{"formula": "Ca3La2Ag3NbF18", "sg": "Pm", "xc": "r2SCAN", "mean atomic volume [Å^3/atom]": 13.3}